First-principles data

Formula  Symmetry  System  Theory  Result
ordered GaP0.5Sb0.5  I-42d  -  PET-OMat-S (machine-learned potential)  highest zone-centre vibration of the computed cell 335.1 cm⁻¹
Sr2MnCdO2Se2  Cm  on the lattice of Sr2MnZnO2Se2  r²SCAN  highest zone-centre vibration of the computed cell 618.2 cm⁻¹; largest spin moment on one atom 3.842 μB
Ag2HfBr5Cl  Cm  -  HSE06+D3  highest zone-centre vibration of the computed cell 297.1 cm⁻¹; energy of mixing from Ag2HfCl6 and Ag2HfBr6 in the P-31m structure -1.521 meV/atom
ordered Zr0.5Ti0.5S3  Pm  -  r2SCAN+D3(BJ)  highest zone-centre vibration of the computed cell 576.1 cm⁻¹; energy of mixing from ZrS3 and TiS3 in the P21/m structure 17.17 meV/atom